Calculated properties

crystal	case	theory	remark	result
a-In-Ga-O (cation ratio In:Ga = 1:5)	O atom (bonded to 3 Ga; 2.95 Å from the defect) at an O vacancy holding two H (charge 0; as two H on metals; the missing O was bonded to 3 Ga; nearest metals Ga at 1.9 Å, Ga at 2.0 Å, Ga at 2.1 Å, Ga at 3.7 Å and Ga at 3.9 Å)	LAK on r2SCAN geometries	such values missed their lab check; a learned potential made the glass	quadrupole coupling C_Q of ¹⁷O 6.48 MHz
In$_2$O$_3$ in the amorphous state	O atom (bonded to 3 In at 2.07 to 2.23 Å) (the lower in coupling of 2 such), sample 6, generated by quenching, no defect introduced	r2SCAN	such values missed their lab check; a learned potential made the glass	quadrupole coupling C_Q of ¹⁷O 4.42 MHz; field-gradient asymmetry η 0.17
a-InGaZnO (In:Ga:Zn = 5:1:3)	O atom (bonded to 2 In and 2 Zn; 3.48 Å from the defect) at interstitial H (charge -1; as a hydroxyl; nearest metals Zn at 2.3 Å, In at 2.6 Å, Ga at 2.8 Å, In at 2.9 Å and Zn at 3.0 Å)	LAK on r2SCAN geometries	such values missed their lab check; a learned potential made the glass; it may ionize in a larger cell; metals trap two of the electrons, and in HSE06 such forms are almost never as stable as charge +1	quadrupole coupling C_Q of ¹⁷O 3.78 MHz
amorphous In-Ga-Zn oxide (In:Ga:Zn = 4:1:1)	O atom (bonded to 1 In, 1 Ga and 1 Zn; 2.86 Å from the defect) at interstitial H (charge -1; as H on metal; nearest metals Ga at 1.6 Å, Zn at 1.8 Å, In at 2.5 Å, Zn at 2.7 Å and Ga at 3.1 Å)	HSE06 on r2SCAN geometries	such values missed their lab check; a learned potential made the glass; usually not the lowest form at this charge; includes a lasting rearrangement of the glass	quadrupole coupling C_Q of ¹⁷O 4.12 MHz
a-In-Ga-O (cation ratio In:Ga = 2:1)	O atom (bonded to 4 In; 3.82 Å from the defect) at interstitial H (charge +1; as a hydroxyl; nearest metals In at 2.5 Å, In at 2.5 Å, In at 2.6 Å, In at 2.9 Å and Ga at 3.0 Å)	r2SCAN	such values missed their lab check; a learned potential made the glass	quadrupole coupling C_Q of ¹⁷O 4.56 MHz; field-gradient asymmetry η 0.39
a-Ga-Zn-O (cation ratio Ga:Zn = 1:2)	O atom (bonded to 2 Ga and 2 Zn; 3.32 Å from the defect) at interstitial H (charge -1; as a hydroxyl; nearest metals Ga at 2.3 Å, Zn at 2.4 Å, Ga at 2.6 Å, Ga at 2.7 Å and Zn at 2.8 Å)	LAK on r2SCAN geometries	such values missed their lab check; a learned potential made the glass; it may ionize in a larger cell; metals trap two of the electrons, and in HSE06 such forms are almost never as stable as charge +1	quadrupole coupling C_Q of ¹⁷O -2.14 MHz
a-Ga-Zn-O (cation ratio Ga:Zn = 1:1)	O atom (bonded to 2 Ga and 2 Zn; 2.99 Å from the defect) at an O vacancy holding one H (charge -1; as H on metal; the missing O was bonded to 2 Ga and 1 Zn; nearest metals Ga at 1.9 Å, Zn at 2.1 Å, Ga at 2.6 Å, Zn at 3.0 Å and Zn at 3.1 Å)	HSE06 on r2SCAN geometries	such values missed their lab check; a learned potential made the glass; metals trap two of the electrons; the sign means little, as η is near 1	quadrupole coupling C_Q of ¹⁷O 2.49 MHz
amorphous In-Ga oxide (In:Ga = 1:2)	O atom (bonded to 1 In and 2 Ga; 2.92 Å from the defect) at an O vacancy (charge +2; the missing O was bonded to 2 In and 2 Ga; nearest metals Ga at 2.3 Å, In at 2.4 Å, Ga at 2.4 Å, In at 2.4 Å and Ga at 3.3 Å)	LAK on r2SCAN geometries	such values missed their lab check; a learned potential made the glass	quadrupole coupling C_Q of ¹⁷O 4.98 MHz
amorphous In-Zn oxide (In:Zn = 1:1)	O atom (bonded to 1 In and 2 Zn; to 2 In and 2 Zn without the defect; 3.05 Å from the defect) at an O vacancy (charge +2; the missing O was bonded to 2 In and 2 Zn; nearest metals Zn at 2.1 Å, In at 2.3 Å, Zn at 2.5 Å, In at 3.0 Å and In at 3.6 Å)	r2SCAN	such values missed their lab check; a learned potential made the glass; includes a lasting rearrangement of the glass; the sign means little, as η is near 1	quadrupole coupling C_Q of ¹⁷O -1.76 MHz; field-gradient asymmetry η 1
amorphous Ga-Zn oxide (Ga:Zn = 5:1)	O atom (bonded to 3 Ga at 1.84 to 1.96 Å), defect-free, quenched sample 4	r2SCAN	such values missed their lab check; a learned potential made the glass	quadrupole coupling C_Q of ¹⁷O 5.31 MHz; field-gradient asymmetry η 0.41
amorphous Ga2O3	O atom (bonded to 3 Ga; 2.58 Å from the defect) at interstitial H (charge -1; as H on metal; nearest metals Ga at 1.6 Å, Ga at 1.8 Å, Ga at 2.8 Å, Ga at 2.9 Å and Ga at 3.0 Å)	LAK on r2SCAN geometries	such values missed their lab check; a learned potential made the glass; usually not the lowest form at this charge	quadrupole coupling C_Q of ¹⁷O 5.98 MHz
InGaZnO$_4$ quenched into the amorphous state at 3 K ps⁻¹	O atom (bonded to 2 Ga and 1 Zn; 2.61 Å from the defect) at an O vacancy holding one H (charge -1; as H on metal; the missing O was bonded to 2 Ga and 2 Zn; nearest metals Ga at 1.6 Å, Zn at 1.7 Å, Zn at 2.0 Å, Ga at 2.5 Å and Zn at 3.4 Å)	HSE06 on r2SCAN geometries	such values missed their lab check; a learned potential made the glass; it may ionize in a larger cell; metals trap two of the electrons, and in HSE06 such forms are almost never as stable as charge +1	quadrupole coupling C_Q of ¹⁷O 3.91 MHz